PET-MAD-S 1.6 (machine-learned potential) gives VHfCN (space group R3m, No. 160) an elastic constant C44 of 184.0 GPa, a Poisson's ratio from the Hill-averaged bulk and shear moduli of 0.237, a longitudinal acoustic velocity (polycrystalline average) of 6.787 km/s, a shear sound speed (polycrystalline) of 3.983 km/s and a Debye temperature from elastic constants of 602.0 K.
DFT (r2SCAN) gives AlH3 (space group R-3c) (at 10 GPa) an effective mass of electrons of 0.35 m_0.
DFT (r2SCAN) predicts that Sn6S5 (space group C2/m, No. 12) (+1.6% strain along the [001] axis, no transverse cell relaxation) has a DOS near EF (about ±0.4 eV) of 0.270 states/eV per atom, a strain energy Es of 1.177 meV atom⁻¹ and a uniaxial stress (tension positive) of 0.952 GPa.
WC predicts that Sc3Hf3MnTeSe (space group P-6) (spins ferromagnetic) has a magnetic moment per atom of 0.11 μB/atom.
DFT (r2SCAN) gives Cu4ZnCdAl2Te8 (space group Amm2) (-0.5% biaxial strain in the (001) plane) an a of 8.490 Å, a lattice parameter b of 8.475 Å, a lattice parameter c of 12.32 Å, a density of 5.644 g cm⁻³, a mean NN distance of 2.593 Å and a shortest Cd–X distance (X in the first shell) of 2.790 Å.
r2SCAN+D3(BJ) predicts that C5FeO5 (space group C2/c, No. 15) (1 GPa) has a calculated energy band gap of 3.80 eV.
optPBE-vdW gives HfTe (space group P4/nmm) (+3.6% biaxial strain in the (001) plane, other dimensions held) (remark: doubtful) an average Fermi velocity of 2.552 10⁵ m/s.
PBEsol+SOC predicts that UBi2O6 (space group P-3m1, No. 164) has a calculated energy band gap of 1.38 eV.
TASK predicts that Ta4Mo2C3 (space group P3m1) (remark: doubtful: the average over energy may be far from the value at the Fermi level itself, and can even change the other way) has a DOS near EF (about ±0.2 eV) of 0.307 states/eV per atom.
DFT (r2SCAN) gives Ti3Rh2Cu2Al (space group Pmm2, No. 25) a cell volume per atom of 14.6 Å^3/atom.
optPBE-vdW gives Ba3FeSn2O9 (space group P-3m1, No. 164) (+1.6% strain along the [11-20] axis, no transverse cell relaxation) a magnetic moment per atom of 0.27 μB/atom.
TM predicts that Mg4Nb2S9 (space group P63/m, No. 176) has a calculated energy band gap of 1.65 eV.
SCAN predicts that CoNiP (space group P4/nmm, No. 129) (-3% isotropic strain within the (100) plane) (remark: doubtful: the average over energy may be far from the value at the Fermi level itself, and can even change the other way) has a DOS near EF (about ±0.2 eV) of 0.156 states/eV per atom.
HSE12 predicts that MnGe3Te4 (space group R-3m) has a max. atomic spin moment ms of 4.527 Bohr magnetons.
DFT (r2SCAN) gives BaGe3Te4 (space group Pm, No. 6) an orientationally averaged effective hole mass (harmonic average) of 0.357 m_0.
DFT (PBEsol) gives InAlTe2 (space group Cm, No. 8) (+3% strain along the [100] axis, no transverse cell relaxation) a strain energy Es of 4.318 meV atom⁻¹ and a uniaxial stress (tension positive) of 1.641 GPa.